First-principles data

HSE predicts that huebnerite MnWO4 has a calculated band gap E_g of 3.53 eV.